{"compound": "HfNb3O6", "space_group": "R-3", "method": "DFT (r2SCAN)", "formation enthalpy [eV atom⁻¹]": -2.89}
{"compound": "Cu2HgO4", "space_group": "I41/a", "method": "DFT (r2SCAN)", "formation enthalpy [eV atom⁻¹]": -0.56}
{"compound": "Bi3O3S", "space_group": "#148", "method": "DFT (r2SCAN)", "formation enthalpy [eV atom⁻¹]": -0.93}
{"compound": "CsNa2Cl3·2H2O", "space_group": "#15", "method": "DFT (r2SCAN)", "formation enthalpy [eV atom⁻¹]": -1.60}
{"compound": "iron(II,III) oxide", "space_group": "#74", "measured": "Fe3O4 (magnetite, α, Fd-3m): formation enthalpy -1118.4 kJ/mol (298 K)", "method": "r2SCAN+U", "formation enthalpy [eV atom⁻¹]": -1.65}
{"compound": "fresnoite-type barium titanium germanate", "space_group": "#100", "method": "DFT (r2SCAN)", "formation enthalpy [eV atom⁻¹]": -2.70}
{"compound": "Ba5Ti2N6", "space_group": "#2", "method": "DFT (r2SCAN)", "formation enthalpy [eV atom⁻¹]": -1.23}
{"compound": "SmBi2O4I", "space_group": "#123", "method": "DFT (r2SCAN)", "formation enthalpy [eV atom⁻¹]": -2.07}
{"compound": "CuNiCr4Se8", "space_group": "#216", "method": "DFT (r2SCAN)", "formation enthalpy [eV atom⁻¹]": -0.70}
{"compound": "palladium(II) bromide", "space_group": "#15", "measured": "PdBr2 (P21/c): formation enthalpy -104.2 kJ/mol (298 K)", "method": "r2SCAN+rVV10", "formation enthalpy [eV atom⁻¹]": -0.38}
{"compound": "Tl3CoCl5", "space_group": "I4/mcm", "method": "r2SCAN+U+rVV10", "formation enthalpy [eV atom⁻¹]": -1.13}
{"compound": "Bi3AuO6", "space_group": "P2/m", "method": "DFT (r2SCAN)", "formation enthalpy [eV atom⁻¹]": -1.02}
{"compound": "PuRu2Si2", "space_group": "#139", "method": "DFT (r2SCAN)", "formation enthalpy [eV atom⁻¹]": -0.83}
{"compound": "Sc2S3", "space_group": "P-1", "measured": "Sc2S3 (Fddd): formation enthalpy -1171.5 kJ/mol, or -2.4284 eV/atom (298 K)", "method": "DFT (r2SCAN)", "formation enthalpy [eV atom⁻¹]": -2.19}
{"compound": "Ag2MnGeTe4", "space_group": "#121", "method": "r2SCAN+rVV10", "formation enthalpy [eV atom⁻¹]": -0.16}
{"compound": "barium iron niobate", "space_group": "#225", "method": "r2SCAN+U", "formation enthalpy [eV atom⁻¹]": -2.93}